First-principles data

crystal  system  functional  remark  Zn 2p XPS binding energy shift vs. the mean over Zn atoms in the defect-free film [eV]
InGaZnO$_{4}$ with an amorphous structure  Zn atom (neighbours O at 1.96, 2.00 and 2.03 Å; H at 1.57 Å; nearest metal Zn at 2.72 Å; 1.57 Å from the defect) at an O vacancy holding one H (charge +1; as H on metal; the missing O was bonded to 1 In, 1 Ga and 2 Zn; nearest metals Ga at 2.0 Å, Zn at 2.2 Å, Zn at 2.4 Å, In at 3.0 Å and Ga at 3.1 Å)  HSE06 ΔSCF on r2SCAN geometries  not checked against measurements; a learned potential made the glass; without the cell's charged background, about 0.2 eV higher per unit of positive charge  0.09